Computed values

[DFT-HSE06] TiNb2 [I4/mmm], (001) surface, 9.6 Å film: average DOS within approximately ±0.2 eV of the Fermi level = 0.823 states/eV per atom
[HISS] rhombohedral AuSn2Sb [R-3m], (11-20)-oriented surface, 6.3 Å thick: average DOS within approximately ±0.2 eV of the Fermi level = 0.389 states/eV per atom
[r2SCAN+SOC] LaYAgAl [P4mm]: average DOS within approximately ±0.2 eV of the Fermi level = 0.674 states/eV per atom, mean Fermi speed = 3.434 10⁵ m/s
[r2SCAN+SOC] La3RhIn3Sn2 [P-62m]: average DOS within approximately ±0.2 eV of the Fermi level = 0.422 states/eV per atom
[MS-B86bl] orthorhombic LaCo2Ga5 [Immm], (100)-oriented surface, 9.9 Å thick: average DOS within approximately ±0.2 eV of the Fermi level = 0.636 states/eV per atom
[DFT-PBEsol] hexagonal V4AuSiC2 [P-6m2]: average DOS within approximately ±0.2 eV of the Fermi level = 0.645 states/eV per atom, Hill shear modulus = 102.4 GPa, modulus of elasticity (Hill average) = 265.2 GPa, C11 = 345.0 GPa, C12 = 138.0 GPa, C13 = 156.6 GPa
[DFT-HSE06] Ba5ZnIn2, film, in (010) orientation,, ~7 Å thick, indexed on the ordered crystal's axes, outermost Ba replaced by La: average DOS within approximately ±0.2 eV of the Fermi level = 0.885 states/eV per atom
[DFT-PBEsol] LiCeCu2P2, film, in (11-20) orientation,, ≈8 Å thick, Ce → Y substitution at the outermost Ce sites: average DOS within approximately ±0.2 eV of the Fermi level = 0.786 states/eV per atom, near-EF spin polarization = 72.09 %, highest spin magnetic moment among all atomic sites = 0.633 μB
[DFT-PBEsol] monoclinic Fe9Ge [C2/m]: average DOS within approximately ±0.2 eV of the Fermi level = 0.913 states/eV per atom, near-EF spin polarization = -0.60 %, Hill shear modulus = 90.78 GPa, modulus of elasticity (Hill average) = 234.4 GPa, highest spin magnetic moment among all atomic sites = 2.342 μB, Poisson's ratio (Voigt–Reuss–Hill average) = 0.291
[optPBE-vdW] orthorhombic CoGa2 [Fddd], (010)-oriented surface, 8.7 Å thick: average DOS within approximately ±0.2 eV of the Fermi level = 0.737 states/eV per atom
[DFT-HSE06] Hf2TaSi2, (100) film, about 14 Å thick (on the ordered crystal's own axes), with Ti for the outermost Hf: average DOS within approximately ±0.2 eV of the Fermi level = 0.381 states/eV per atom, near-EF spin polarization = 6.13 %, highest spin magnetic moment among all atomic sites = 0.567 μB
[HSE12s] rhombohedral NbMo6 [R-3], (10-10)-oriented surface, 3.4 Å thick: average DOS within approximately ±0.2 eV of the Fermi level = 0.964 states/eV per atom
[r2SCAN+rVV10] hexagonal Ta2Co3Si [P6_3/mmc], (10-10)-oriented surface, 8.3 Å thick: average DOS within approximately ±0.2 eV of the Fermi level = 1.009 states/eV per atom
[DFT-HSE06] La3FeAu [C2/m], (010) surface, 3.8 Å film: average DOS within approximately ±0.2 eV of the Fermi level = 0.470 states/eV per atom, near-EF spin polarization = -11.97 %, highest spin magnetic moment among all atomic sites = 1.214 μB
[r2SCAN+SOC] cubic MgLaAgIn [F-43m], (110)-oriented surface, 7.7 Å thick: average DOS within approximately ±0.2 eV of the Fermi level = 0.504 states/eV per atom
[DFT-PBEsol] In2CoNiSb2, (11-20) film, about 9 Å thick ({110} on the underlying cubic axes), with Au for the outermost Co: average DOS within approximately ±0.2 eV of the Fermi level = 0.362 states/eV per atom
[r2SCAN+SOC] monoclinic RuCu5 [C2/m], (100)-oriented surface, 15.4 Å thick: average DOS within approximately ±0.2 eV of the Fermi level = 0.518 states/eV per atom
[r2SCAN+rVV10] orthorhombic Ba3Au [Cmcm], (110)-oriented surface, 8.4 Å thick: average DOS within approximately ±0.2 eV of the Fermi level = 1.362 states/eV per atom
[optB88-vdW] hexagonal CaCuSn [P-62m], (10-10)-oriented surface, 12.7 Å thick: average DOS within approximately ±0.2 eV of the Fermi level = 0.538 states/eV per atom
[MS-B86bl] triclinic Ag4Al5 [P-1], (100)-oriented surface, 8.1 Å thick (remark: doubtful): average DOS within approximately ±0.2 eV of the Fermi level = 0.398 states/eV per atom
[DFT-PBEsol] BaSrCuGe, film, in (11-20) orientation,, ~9 Å thick, indexed on the ordered crystal's axes, outermost Ba replaced by Li: average DOS within approximately ±0.2 eV of the Fermi level = 0.579 states/eV per atom, near-EF spin polarization = 3.61 %, highest spin magnetic moment among all atomic sites = 0.011 μB
[DFT-r2SCAN] tetragonal Mo2Ni [I4/mcm], (101)-oriented surface, 7.4 Å thick: average DOS within approximately ±0.2 eV of the Fermi level = 1.048 states/eV per atom
[r2SCAN+SOC] TiTa2Mo6 [P-31m], (11-20) surface, 7.7 Å film: average DOS within approximately ±0.2 eV of the Fermi level = 0.863 states/eV per atom
[DFT-PBEsol] tetragonal CaMg5La2 [I4/mmm], (100)-oriented surface, 5.0 Å thick (remark: doubtful: the cells may differ in a second way, such as a distortion that only some of them made, so their differences needn't come from the stated change): average DOS within approximately ±0.2 eV of the Fermi level = 0.810 states/eV per atom